Computed values

When Ti2TaVSi4 (Pmm2) is calculated with SevenNet-0 (machine-learned potential) (remark: doubtful: it relaxed to a cell whose proportions differ from the given one's by over 8%), the B0 is 169 GPa.
We ran PBEsol on Mn2Fe2N (Cmmm) (-2.25% strain along the [001] axis, no transverse cell relaxation) and found that its mean distance to the closest neighbouring atom is 1.867 Å, its shortest Mn–X distance (X in the first shell) is 1.928 Å and its largest Mn–ligand distance in the first coordination shell is 1.928 Å.